DFT (PBEsol) run on H/Si(110) (H-capped everywhere but the reacting site), band of the umbrella of SiH3 bonded to Si (one mode per cell) at the reacting site before the step Si2H5* → SiH* + SiH4(g) (at two bonded surface atoms (Si-Si2H5 and Si-H)), 1.3 nm² cell (remark: not checked against measurements) finished: IIR per cell (E ⊥ surface) = 51 km/mol
rev-vdW-DF2 run on pristine m-HfO2(-111) surface, band of the Mo-Cl stretch of Cl bonded to Mo (one mode per cell) at the reacting site after the step MoO2Cl2 → MoO2Cl* + Cl*, 1.3 nm² cell (remark: not checked against measurements; the product may have lower forms) finished: IIR per cell (E ⊥ surface) = 31 km/mol
r2SCAN+rVV10 run on AlN(10-10) with all Al on-top sites singly occupied by NH2 and all N on-top sites by H, band of the symmetric C-H stretch of CH3 bonded to C (3 modes per cell) at the reacting site after the step N-H* + Hf(NEtMe)4 → N-Hf(NEtMe)3* + HNEtMe, 0.9 nm² cell (remark: not checked against measurements; noisy force constants; the product may have lower forms) finished: IIR per cell (E ⊥ surface) = 4.2 km/mol
DFT (PBEsol) run on β-Si3N4(0001) with 6.0 NH2 and 6.0 NH per nm², band of the symmetric N-H stretch of weakly hydrogen-bonded NH2 bonded to Si (4 modes per cell) at the reacting site before the step N-MoF5* + N2H4 → N-MoF4(NHNH2)* + HF (earlier: MoF6 binds at N-H and loses F as HF; one surface proton had also moved), 1.5 nm² cell (remark: not checked against measurements; rough, from few k-points) finished: IR intensity per cell summed over both in-plane directions = 310 km/mol
rev-vdW-DF2 run on Ge(100)-(2×1) with 0.5 ML OH and 0.5 ML H (one of each on every dimer, OH all on one side of the row), band of the C-H stretch of CH2 bonded to C and N (the higher in wavenumber of 2 such; one mode per cell) at the reacting site after the step O-H* + Hf(NEtMe)4 → O-Hf(NEtMe)3* + HNEtMe, 1.3 nm² cell (remark: not checked against measurements; the product may have lower forms) finished: IIR per cell (E ⊥ surface) = 1.1 km/mol
DFT (PBEsol) run on hydroxylated α-cristobalite SiO2(101) (single silanols, 4.9 OH/nm²), band of the symmetric Si-N stretch of N bonded to two C and Si (one mode per cell) at the reacting site after the step O-H* + SiMe2(NMe2)2 → O-SiMe(NMe2)2* + CH4, 1.6 nm² cell (remark: not checked against measurements; the product may have lower forms; less sure, as it couples to atoms that were held) finished: IIR per cell (E ⊥ surface) = 0.3 km/mol
DFT (PBEsol) run on H:Si0.5Ge0.5(100)-2×1 with both atoms of every dimer singly H-terminated, band of the rock of CH3 bonded to Si (the highest in wavenumber of 3 such; 3 modes per cell) at the reacting site after the step Si-H* + SiMe3(NMe2) → Si-SiMe3* + HNMe2, 1.2 nm² cell (remark: not checked against measurements; one random arrangement of the alloy; the product may have lower forms) finished: IIR per cell (E ⊥ surface) = 73 km/mol
DFT (PBEsol) run on clean Si0.75Ge0.25(001)-2×1, band of the umbrella of SiH3 bonded to Si (one mode per cell) at the reacting site after the step SiH4(g) → SiH3* + H* (at the two atoms of one dimer (bare Si and bare Si)), 2.4 nm² cell (remark: not checked against measurements; the product may have lower forms; rough, from few k-points) finished: IR intensity per cell summed over both in-plane directions = 210 km/mol
r2SCAN+rVV10 run on bixbyite In2O3(111) hydroxylated to 3.4 bridging OH groups per nm², band of the symmetric C-H stretch of CH3 bonded to Si (3 modes per cell) at the reacting site after the step O-H* + SiMe3(NMe2) → O-SiMe3* + HNMe2, 1.8 nm² cell (remark: not checked against measurements; noisy force constants; the product may have lower forms) finished: IIR per cell (E ⊥ surface) = 3.1 km/mol
DFT (PBEsol) run on OH-terminated α-Al2O3(0001) with 15.3 bridging OH nm⁻², band of the antisymmetric C-H stretch of CH3 bonded to C (4 modes per cell) at the reacting site after the step O-H* + Hf(MeCp)2Me(OMe) → O-Hf(MeCp)2(OMe)* + CH4, 1.4 nm² cell (remark: not checked against measurements; the product may have lower forms; rough, from few k-points) finished: IR intensity per cell summed over both in-plane directions = 45 km/mol
DFT (PBEsol) run on clean GaN(0001)-2×2 with Ga adatoms, band of the wag of H bonded to two Ga (mixed with the bend of GaH bonded to three N; one mode per cell) at the reacting site after the step H2(g) → H* + H* (at an adatom and the nearest rest atom (bare Ga and bare Ga)), 1.0 nm² cell (remark: not checked against measurements; the product may have lower forms; less sure, as it couples to atoms that were held) finished: IIR per cell (E ⊥ surface) = 0.0 km/mol
rev-vdW-DF2 run on clean Si0.25Ge0.75(001)-2×1, band of the bend of SiH bonded to two Ge and Si (2 modes per cell) at the reacting site after the step Si2H6(g) → Si2H5* + H* (at the two atoms of one dimer (bare Si and bare Si)), 2.5 nm² cell (remark: not checked against measurements; the product may have lower forms) finished: IIR per cell (E ⊥ surface) = 0.1 km/mol
DFT (PBEsol) run on bare Cu(111), band of the N-C stretch of C bonded to two C and N (mixed with the skeletal bend at C bonded to two C and N; C-C stretch of CH bonded to two C; one mode per cell) at the reacting site after the step aniline → NHPh* + H* (aniline dissociates at a bond to H), 0.9 nm² cell (remark: not checked against measurements; the product may have lower forms) finished: IIR per cell (E ⊥ surface) = 1.7 km/mol
r2SCAN+rVV10 run on a-Si2N2O with 1.7 NH2, 3.4 OH and 3.4 NH surface sites per nm², band of the antisymmetric Si-N stretch of NH bonded to two Si (mixed with the Si-O stretch of OH bonded to Si; 2 modes per cell), 1.2 nm² cell (remark: not checked against measurements; one small patch, and a learned potential made the glass) finished: IIR per cell (E ⊥ surface) = 57 km/mol
DFT (PBEsol) run on hydroxylated MgO(111), with 13.1 bridging OH per nm², band of the O-H stretch of weakly hydrogen-bonded OH bonded to three Mg (one mode per cell) at the reacting site after the step O-H* + MoO2Cl2 → O-MoO2Cl* + HCl, 0.9 nm² cell (remark: not checked against measurements; the product may have lower forms; rough, from few k-points) finished: IR intensity per cell summed over both in-plane directions = 48 km/mol
DFT (PBEsol) run on H-terminated diamond(111) (one H per surface C atom), band of the C-H stretch of CH bonded to three C (4 modes per cell) at the reacting site after the step C-H* + MoO2Cl2 → C-MoO2Cl* + HCl, 0.9 nm² cell (remark: not checked against measurements; the product may have lower forms; rough, from few k-points) finished: IR intensity per cell summed over both in-plane directions = 9.2 km/mol